Simulation summary

BaPbV2O6 (Pmm2, no. 25) was studied in r²SCAN+U, where its V/N equals 13.3 Å3/atom.
Within r²SCAN, MgAuPb (F-43m, no. 216) is found to have a V/N of 24.0 Å3/atom.
Within GGA-PBE, Cr2AsO6 (P42/mnm, no. 136) is found to have a V/N of 9.7 Å3/atom.
Within r²SCAN+rVV10, SrSe7O15 (Pm, no. 6) is found to have a V/N of 14.5 Å3/atom.